{"formula": "V2CoNi3", "sg": "C2", "xc": "DFT-PBEsol", "density of states within about 0.4 eV of the Fermi level [states/eV per atom]": 1.075, "energy of mixing from VNi2 and VCo2 in the Immm structure [meV/atom]": 6.809}
{"formula": "CuCaF5", "sg": "C2/c, #15", "xc": "r²SCAN+D3(BJ)-ATM", "remark": "not the ground state", "largest spin moment on one atom [μB]": 1.266}
{"formula": "MoTa3Si2 (110) surface", "sg": "Fmm2, #42", "case": "6.5 Å slab", "xc": "vdW-DF3-opt2", "work function [eV]": 4.4}
{"formula": "RhNaF6 (001) surface", "sg": "Fm-3m, #225", "case": "12.5 Å slab", "xc": "DFT-r2SCAN", "largest spin moment on one atom [μB]": 1.116}